rhombohedral In<sub>4</sub>AlN<sub>2</sub>As<sub>3</sub> (No. 160), (11-20) facet, film 7.8 angstroms in thickness by HSE12 → calculated lowest direct bandgap 1.244 eV
monoclinic InGaS<sub>2</sub> (No. 15) by HSE06 → calculated lowest direct bandgap 1.687 eV, harmonic mean of the directional hole effective masses 0.603 m_0
Rb2CdF2Cl2, (100) film, about 9 Å thick (on the ordered crystal's own axes), with Hg for the outermost Cd by vdW-DF-cx → calculated lowest direct bandgap 3.830 eV
tetragonal In<sub>2</sub>Ga<sub>3</sub>P<sub>5</sub> (No. 119), (100) facet, film 4.0 angstroms in thickness by HSE06 → calculated lowest direct bandgap 2.259 eV; vs expt.: Ga0.6In0.4P (alloy, F-43m): band gap 1.85 eV (approximate, 30-35 nm film made by In ion implantation into GaP(111) and annealing)